Computed values

interstitial C at the asymmetric 48.9° Σ51 (1 -4 0)/(-10 -2 7) grain boundary in bcc Mo, site ranked 90 of 123 by stability with a machine-learned interatomic potential (1 = most stable), 0.81 solute atoms/nm² by PBEsol (remark: not checked against measurements) -> segregation energy relative to the most stable bulk Mo site (negative = bound) -0.41 eV